Simulation summary

Ca2MgBiSb (space group Cmc21, orthorhombic) | r²SCAN+rVV10 | bulk modulus K: 36 GPa
Nb (space group Fd-3m) | r²SCAN | bulk modulus K: 176 GPa; vs experimental value: Nb (Im-3m): bulk modulus 170 GPa (polycrystal, 293 K)
AuTi4N3 (space group P63/mmc, hexagonal) | r²SCAN | bulk modulus K: 230 GPa
Li3FeO4 (space group P2/c, monoclinic) | r²SCAN+U | bulk modulus K: 103 GPa
K2Sn(OH)6 (space group R-3, rhombohedral) | r²SCAN | bulk modulus K: 39 GPa
La5Pd2O12 (space group C2/m, monoclinic) | r²SCAN | bulk modulus K: 135 GPa
Ti2ZnIn (space group P4/mmm, tetragonal) | r²SCAN | bulk modulus K: 106 GPa
ordered KMg0.5Cd0.5Sb (space group P-4m2, tetragonal) | r²SCAN+rVV10 | bulk modulus K: 27 GPa
SrHfWO6 (space group P-31c) | r²SCAN | bulk modulus K: 101 GPa
ScAlSi (space group Cmcm, orthorhombic) | r²SCAN | bulk modulus K: 104 GPa
SrHf2F10 (space group C2/c, monoclinic) | r²SCAN | bulk modulus K: 44 GPa
ScPt2In (space group P63/mmc, hexagonal) | r²SCAN | bulk modulus K: 149 GPa
TiSnSb (space group Fddd, orthorhombic) | r²SCAN | bulk modulus K: 91 GPa
Y2S3 (space group P21/m) | r²SCAN | bulk modulus K: 76 GPa
MgAuGa (space group P-62m, hexagonal) | r²SCAN | bulk modulus K: 86 GPa
LaNiPt3B (space group P6/mmm, hexagonal) | r²SCAN | bulk modulus K: 184 GPa